DFT results

With r2SCAN meta-GGA, we obtain for CoZn2In [Cmcm] a density of 7.91 g/cm³, an energy above competing phases of 145 meV/atom, a cohesive energy of 2.43 eV/atom and a states at Fermi level of 0.31 per eV per atom.

With r²SCAN+U, we obtain for TiW2O6 [P-1] a bulk modulus of 225 GPa.

Calculations on AcNiO3 [Pm-3m, #221] with r2SCAN meta-GGA yield an energy to give off O2 of 3.80 eV per molecule and a mass that the first step gives off as O2 of 2.4 %.

Calculations on Mg2V3O8 [P63mc, #186] with r²SCAN+U (remark: not an altermagnet, but too close in energy to one to be ranked) yield a spin polarisation of a current along its best direction of 0.00 %, a largest altermagnetic splitting of 0.00 eV and a mean altermagnetic splitting of 0.000 eV.